Calculated properties

BaS4Ta10 [P4/mmm] was studied in DFT (r2SCAN), where its modulus of rigidity equals 45 GPa and its Young's modulus of elasticity equals 120 GPa. Within r²SCAN+rVV10, Ga2GeTe [I-42d] is found to have a modulus of rigidity of 34 GPa and a Young's modulus of elasticity of 84 GPa. Within DFT-PBEsol, Ag2Au10Cu21Pd3 [C2/m] is found to have a modulus of rigidity of 47 GPa and a Young's modulus of elasticity of 128 GPa. Au2CHgO4 [P1] was studied in r²SCAN+rVV10, where its modulus of rigidity equals 7 GPa and its Young's modulus of elasticity equals 20 GPa. Zn2Ti3O8 [Cmc21] was studied in DFT (r2SCAN), where its modulus of rigidity equals 67.8 GPa and its Young's modulus of elasticity equals 178 GPa. BiPtSb [P3m1] was studied in r²SCAN+D4, where its modulus of rigidity equals 14 GPa and its Young's modulus of elasticity equals 37 GPa. AlGaPt [F-43m] was studied in DFT (r2SCAN), where its modulus of rigidity equals 32 GPa and its Young's modulus of elasticity equals 90 GPa. Within DFT (r2SCAN), Mg2HfZrO6 [R3] is found to have a modulus of rigidity of 93 GPa and a Young's modulus of elasticity of 236 GPa. Within DFT (r2SCAN), CNTaW [Cm] is found to have a modulus of rigidity of 268 GPa and a Young's modulus of elasticity of 648 GPa. Within r²SCAN+rVV10, As16CrGa12Mg3 [I-43m] is found to have a modulus of rigidity of 26 GPa and a Young's modulus of elasticity of 69 GPa. O5S2Sr3Zr2 [Cmc2_1] was studied in DFT (r2SCAN), where its modulus of rigidity equals 63 GPa and its Young's modulus of elasticity equals 155 GPa. CsGaTe2 [C2/c] was studied in DFT (r2SCAN), where its modulus of rigidity equals 9 GPa and its Young's modulus of elasticity equals 23 GPa. GaLaSi [I4_1md] was studied in r²SCAN+rVV10, where its modulus of rigidity equals 56 GPa and its Young's modulus of elasticity equals 138 GPa. LuN3O2P2 [P2_1/c] was studied in DFT (r2SCAN), where its modulus of rigidity equals 94 GPa and its Young's modulus of elasticity equals 237 GPa. Within DFT (r2SCAN), Rh2Ru [R-3m] is found to have a modulus of rigidity of 171 GPa and a Young's modulus of elasticity of 431 GPa. AsB3O6 [Cc] was studied in r²SCAN+rVV10, where its modulus of rigidity equals 23 GPa and its Young's modulus of elasticity equals 56 GPa. Within DFT (r2SCAN), Ge3Nb5Ni [P6_3/mcm] is found to have a modulus of rigidity of 109 GPa and a Young's modulus of elasticity of 275 GPa. GeV2F12 [P21] was studied in r²SCAN+U+rVV10, where its modulus of rigidity equals 19 GPa and its Young's modulus of elasticity equals 46 GPa. Within DFT (r2SCAN), TaBO4 [I41/a] is found to have a modulus of rigidity of 159 GPa and a Young's modulus of elasticity of 410 GPa. Within r²SCAN+rVV10, Al11O18Rb3 [P-3m1] is found to have a modulus of rigidity of 52 GPa and a Young's modulus of elasticity of 136 GPa. Within DFT (r2SCAN), Ca2ZrO4 [Pbca] is found to have a modulus of rigidity of 64 GPa and a Young's modulus of elasticity of 165 GPa. C3Hf4 [Pm-3m] was studied in DFT (r2SCAN), where its modulus of rigidity equals 154 GPa and its Young's modulus of elasticity equals 373 GPa. Ho2Ru2ScSi3 [Amm2] was studied in DFT (r2SCAN), where its modulus of rigidity equals 73 GPa and its Young's modulus of elasticity equals 183 GPa. AgO12Pd7 [P2/m] was studied in DFT (r2SCAN), where its modulus of rigidity equals 65 GPa and its Young's modulus of elasticity equals 177 GPa.